CoPSe (Pbca) / DFT (PBEsol) / E_form: -0.6 eV atom⁻¹
Co2NiTe6 (P-31m), sheet, 1 layer / rVV10 / E_form: 0.0 eV atom⁻¹
FeRuPd6Ni4 (C2/m) / SevenNet-l3i5 (machine-learned potential) / E_form: 0.0 eV atom⁻¹
Mn4RhCo3 (I4/mmm) / r2SCAN meta-GGA / E_form: -0.2 eV atom⁻¹
In6AlP2As5 (R3m) / MACE-MPA-0 (machine-learned potential) / E_form: -0.3 eV atom⁻¹
Cd2HgS2Se (Cmc2_1) / mBEEF / E_form: -0.5 eV atom⁻¹
RhSn4 (P4/nbm) / PET-OMat-S (machine-learned potential) / E_form: -0.3 eV atom⁻¹
Ca2PbSnO6 (P2_1/c) / SCAN+rVV10 (remark: doubtful: it includes the strain energy of another functional's geometry) / E_form: -2.3 eV atom⁻¹
Mn2Al5Cd7 (C2) / WC (remark: doubtful: it includes the strain energy of another functional's geometry) / E_form: 0.1 eV atom⁻¹
Mg2Cd3SSe4 (R3m) / LAK (remark: doubtful: it includes the strain energy of another functional's geometry) / E_form: -1.1 eV atom⁻¹
oP10-CrB4 / MACE-MPA-0 (machine-learned potential) / E_form: -0.3 eV atom⁻¹
Ta6Ru7 (R-3m) / HSE06 hybrid DFT (remark: doubtful: it includes the strain energy of another functional's geometry) / E_form: -0.2 eV atom⁻¹
Cs5AgBr4 (I4/mmm) / PBEsol+D3 (remark: doubtful: it includes the strain energy of another functional's geometry) / E_form: -1.7 eV atom⁻¹
Sb2SSeI2 (Pm), two-dimensional (2D) nanosheet, 1-layer-thick film / PET-OMAD-S (machine-learned potential) (remark: doubtful: it includes the strain energy of another functional's geometry) / E_form: -0.4 eV atom⁻¹
La5TlSe3S (Cm) / BLYP (remark: doubtful: it includes the strain energy of another functional's geometry) / E_form: -1.7 eV atom⁻¹
As4Se3O4 (Amm2) / DFT-LDA (remark: doubtful: it includes the strain energy of another functional's geometry) / E_form: -0.6 eV atom⁻¹